Simulation summary

DFT (r2SCAN) gives Sc8Si2N2Se3S in C2/m a density of states within about 0.4 eV of the Fermi energy of 0.306 states/eV per atom. DFT (PBEsol) gives CsNpCuS3 in Cmcm (uniaxial ε_[010] = +3%, ε⊥ = 0) a density of states within about 0.4 eV of the Fermi energy of 1.002 states/eV per atom, a spin polarisation near the Fermi level of 99.99 %, a maximum spin magnetic moment on a single atom of 2.932 μ_B, a strain energy Es of 3.160 meV per atom and a uniaxial stress (+ tensile, − compressive) of 1.312 GPa. HISS predicts that ordered Al4.5In1.5N in P-3m1 (at the lattice parameters of Sc9In3N2) has a density of states within about 0.4 eV of the Fermi energy of 0.302 states/eV per atom. DFT (PBEsol) gives Ag2PdAuSn2 in P4/nmm a density of states within about 0.4 eV of the Fermi energy of 0.327 states/eV per atom. DFT (r2SCAN) predicts that ZrNbW4Cr2N4 in I4mm has a density of states within about 0.4 eV of the Fermi energy of 0.340 states/eV per atom. TPSS predicts that r-TiAl2 (+1% equibiaxial strain in (001)) has a density of states within about 0.4 eV of the Fermi energy of 0.457 states/eV per atom. DFT (r2SCAN) predicts that Bi3RuMn2O9 in C2/m has a density of states within about 0.4 eV of the Fermi energy of 0.247 states/eV per atom, a spin polarisation near the Fermi level of -5.22 % and a maximum spin magnetic moment on a single atom of 3.788 μ_B. hybrid DFT (HSE06) gives BaCa3Rh6Cu2 in R3m (-3.6% uniaxial strain along [0001]) a density of states within about 0.4 eV of the Fermi energy of 0.577 states/eV per atom, a strain energy Es of 9.829 meV per atom and a uniaxial stress (+ tensile, − compressive) of -4.942 GPa. DFT (PBEsol) gives W6Ni7 in R-3m ((0001)-plane biaxial strain: +1.5%, cell clamped out of plane) a density of states within about 0.4 eV of the Fermi energy of 1.111 states/eV per atom, a strain energy Es of 11.72 meV per atom and a half-trace of the in-plane stress tensor (compression negative) of 9.707 GPa. hybrid DFT (HSE06) gives neptunium disilicide (NpSi2) in C2/c ((001)-plane biaxial strain: +4.5%, cell clamped out of plane) a density of states within about 0.4 eV of the Fermi energy of 0.483 states/eV per atom. DFT (PBEsol) predicts that ScHf3C2Te2 in P3m1 has a density of states within about 0.4 eV of the Fermi energy of 0.321 states/eV per atom. DFT (PBEsol) predicts that K2Ag2TiS4 in C2 has a density of states within about 0.4 eV of the Fermi energy of 0.215 states/eV per atom, a spin polarisation near the Fermi level of 19.34 %, a maximum spin magnetic moment on a single atom of 0.203 μ_B and a total energy minus that of the C222 configuration in which 100% of pairs are unlike of 118.2 meV per atom.